## ScNiAl2 (space group Cmcm), (001) surface, 6.6 Å film
r²SCAN results
work function: 4.02 eV